DFT results

Calculations on W2CoPt intermetallic (space group Pmm2) with LDA yield a mean density of states in a window of roughly ±0.2 eV centred on E_F of 0.558 states/eV per atom and a mean Fermi speed of 4.544 10⁵ m/s.
Calculations on iron manganese fluoride (FeMnF4) (space group Cmmm) with SevenNet-0 (machine-learned potential) yield a lowest zone-center optical phonon frequency (negative if imaginary) of 68.50 1/cm.
Calculations on Al4AsSb3 (space group R3m) with LDA yield a calculated bandgap energy of 0.52 eV.
With PBE+U, we obtain for ordered PbZr0.5Ti0.5O3 (space group P4mm) a calculated bandgap energy of 2.43 eV.
Calculations on GeSc2SeTe3 (space group Imm2) (-2.25% biaxial (100) strain at constant perpendicular cell length) with PET-OMat-S (machine-learned potential) yield an energy difference ΔE with respect to the unstrained lattice of 9.458 meV atom⁻¹ and an average in-plane stress (tensile positive) of -2.632 GPa.
Calculations on a sheet of ZrSSe with revPBE yield a lowest zone-center optical phonon frequency (negative if imaginary) of 54.37 1/cm.
Calculations on VMn2Al (space group Pm-3m) with MACE-MPA-0 (machine-learned potential) yield a transverse sound velocity v_t of the polycrystalline aggregate of 3.937 km s⁻¹ and a θ_D from the mean sound velocity of 563.5 K.
With SevenNet-0 (machine-learned potential), we obtain for CsCl-type AgLi (space group Pm-3m) a modulus of rigidity (Hill average) of 5.33 GPa, an isotropic Young's modulus in the Voigt–Reuss–Hill (VRH) scheme of 15.31 GPa, a C11 of 41.93 GPa, a C12 of 39.52 GPa, a C44 of 12.56 GPa and a Voigt-Reuss-Hill Poisson ratio ν_VRH of 0.437.
Calculations on MgBi intermetallic (space group P-6m2) ((0001) biaxial strain, ε = +1%) with PBEsol (remark: without LO-TO splitting) yield an ω_max(Γ) of 198 1/cm.
With rVV10, we obtain for Ge2Sc2Te5 (space group P-3m1) (+3% [1-100] uniaxial strain, lateral dimensions fixed) a calculated lowest direct bandgap of 0.751 eV.
Calculations on cadmium lead sulfide (CdPbS2) (space group P4/mmm) (pressure: 6 GPa) with LDA yield a mean density of states in a window of roughly ±0.2 eV centred on E_F of 0.139 states/eV per atom.
Calculations on silver aluminum sulfide (AgAlS2) (space group P3m1) (ε_[1-100] = +1%, uniaxial) with r2SCAN yield an electron band mass of 0.22 m_0.